Calculations on La3CI5 (P-1) with r2SCAN+rVV10 yield an effective mass of conduction electrons along a direction inclined 16° to the reciprocal lattice vector a* of 0.79 m_e, an electron effective mass me* (7° off the b-axis) of 1.7 m_e and an effective mass of electrons along the ab-plane normal of 7.8 m_e.

With r2SCAN+rVV10, we obtain for C₃₈H₃₈O₂ (P1̄, triclinic) an effective mass mn* for electrons 4° away from the a axis of 1.4 m_e and an effective electron mass at 4° to the b* axis of 13 m_e.

Calculations on Lu₆IrBr₁₀ (P1̄, triclinic) with r2SCAN+rVV10 yield an electron effective mass at 25° from [101̄] of 2.2 m_e, an electron effective mass me* (18° off the b-axis) of 2.9 m_e and an electron effective mass at 17° from [111] of 8.8 m_e.

With r2SCAN+rVV10, we obtain for PtHI (Ama2, orthorhombic) an electron effective mass along c of 0.67 m_e, an electron mass parallel to the a-axis of 1.2 m_e and a me* along b of 3.5 m_e.

With r2SCAN+U, we obtain for RbNaUBr₆ (P3̄1c, trigonal) an effective mass of electrons in the (001) plane of 27 m_e.

With r2SCAN+U, we obtain for FrMnGaF₆ (Imma, orthorhombic) an electron mass parallel to the a-axis of 0.46 m_e, a me* along b of 0.48 m_e and an electron effective mass along c of 0.48 m_e.

With r2SCAN+rVV10, we obtain for C₂₄H₃₈Br₂NiO₂P₂ (P1̄, triclinic) an electron effective mass at 5° from [110] of 6.1 m_e, an electron effective mass at 3° from [011] of 17 m_e and an electron effective mass at 20° from [11̄1] of 39 m_e.

With r2SCAN, we obtain for BaSr3Ti4O12 (P4/mmm) an effective mass of electrons in the (001) plane of 0.68 m_e and an electron effective mass along c of 0.78 m_e.

Calculations on Hg(BF₄)Cl (C2/m, monoclinic) with r2SCAN+rVV10 yield a me* (3° from [001]) of 0.63 m_e, an effective mass of conduction electrons along a direction inclined 3° to the reciprocal lattice vector a* of 0.90 m_e and a me* along b of 0.99 m_e.

With r2SCAN+rVV10, we obtain for Nb₂SiS₁₀ (P2₁2₁2, orthorhombic) an electron mass parallel to the a-axis of 6.6 m_e, a me* along b of 6.9 m_e and an electron effective mass along c of 33 m_e.

With r2SCAN, we obtain for Sr2ZnCoO2S2 (P3m1) an effective mass of electrons in the (001) plane of 4.4 m_e.

With r2SCAN, we obtain for Rb₂LaGaO₄ (I4̄, tetragonal) an effective mass of electrons in the (001) plane of 0.50 m_e and an electron effective mass along c of 0.45 m_e.

Calculations on hexagonal SrNiO3 (P63/mmc) with r2SCAN+U yield an effective mass of electrons in the (001) plane of 2.0 m_e and an electron effective mass along c of 1.3 m_e.

Calculations on BaCa₂MgSi₂O₈ (P3̄, trigonal) with r2SCAN yield an effective mass of electrons in the (001) plane of 0.41 m_e and an electron effective mass along c of 0.50 m_e.

Calculations on Ba2P2O7 (P1) with r2SCAN yield an electron effective mass at 16° from [011] of 0.72 m_e, an electron effective mass at 13° from [111̄] of 0.85 m_e and an electron effective mass at 27° from [11̄1] of 1.7 m_e.

Calculations on C₅H₇N₃OS (P1̄, triclinic) with r2SCAN+rVV10 yield a me* (8° from [001]) of 3.1 m_e, an effective mass of conduction electrons along a direction inclined 11° to the reciprocal lattice vector a* of 14 m_e and an electron effective mass me* (10° off the b-axis) of 28 m_e.

Calculations on NaMg₃(HAsO₄)₂(AsO₄) (C2/c, monoclinic) with r2SCAN yield an electron effective mass at 25° from [101] of 0.43 m_e, a me* along b of 0.44 m_e and an electron effective mass at 9° from [101̄] of 0.48 m_e.

With r2SCAN, we obtain for Li6NI3 (I4/m) an effective mass of electrons in the (001) plane of 0.39 m_e and an electron effective mass along c of 0.29 m_e.

With r2SCAN+rVV10, we obtain for Na₃InCl₆ (P3̄1c, trigonal) an effective mass of electrons in the (001) plane of 0.90 m_e and an electron effective mass along c of 0.70 m_e.

With r2SCAN+rVV10, we obtain for AgBiNpS₄ (Imma, orthorhombic) a me* along b of 4.7 m_e, an electron effective mass along c of 9.7 m_e and an electron mass parallel to the a-axis of 22 m_e.

Calculations on Pm₂O₂(CO₃) (Cmcm, orthorhombic) with r2SCAN yield an electron mass parallel to the a-axis of 0.76 m_e, a me* along b of 0.80 m_e and an electron effective mass along c of 2.5 m_e.

With r2SCAN+U+rVV10, we obtain for CoTcO₄Br (P1̄, triclinic) an electron effective mass at 6° from [111] of 9.7 m_e, an electron effective mass at 13° from [011̄] of 24 m_e and an effective mass mn* for electrons 19° away from the a axis of 49 m_e.

With r2SCAN, we obtain for GdAuSe2 (P-421m) an effective mass of electrons in the (001) plane of 0.23 m_e and an electron effective mass along c of 0.29 m_e.

Calculations on Mn₂Ti₃W(PO₄)₆ (R3, rhombohedral) with r2SCAN+U yield an electron effective mass along c of 38 m_e.

Calculations on K₃GdSi₂O₇ (P6₃/mcm, hexagonal) with r2SCAN yield an effective mass of electrons in the (001) plane of 0.67 m_e and an electron effective mass along c of 0.59 m_e.

Calculations on C₁₀H₁₄MnN₈O₂ (P1̄, triclinic) with r2SCAN+rVV10 yield an effective electron mass at 13° to the b* axis of 27 m_e and an effective mass of conduction electrons along a direction inclined 11° to the reciprocal lattice vector a* of 37 m_e.

With r2SCAN, we obtain for ZnGa₄As₄S (R3m, rhombohedral) an effective mass of electrons in the (001) plane of 0.079 m_e and an electron effective mass along c of 0.091 m_e.

With r2SCAN+U, we obtain for FeTaMoO₆ (P4₂nm, tetragonal) an effective mass of electrons in the (001) plane of 2.0 m_e and an electron effective mass along c of 32 m_e.

Calculations on Zn₂FeRh₃O₈ (R3̄m, rhombohedral) with r2SCAN+U yield an effective mass of electrons in the (001) plane of 13 m_e and an electron effective mass along c of 16 m_e.

With r2SCAN, we obtain for CsSr₂IO₆ (R3, rhombohedral) an effective mass of electrons in the (001) plane of 0.68 m_e and an electron effective mass along c of 0.67 m_e.

With r2SCAN, we obtain for Na₅AgS₃ (C2/c, monoclinic) a me* (4° from [001]) of 0.26 m_e, a me* along b of 0.29 m_e and an effective mass of conduction electrons along a direction inclined 4° to the reciprocal lattice vector a* of 0.30 m_e.

With r2SCAN+U, we obtain for CrGeNbO6 (P42nm) an effective mass of electrons in the (001) plane of 2.3 m_e and an electron effective mass along c of 2.6 m_e.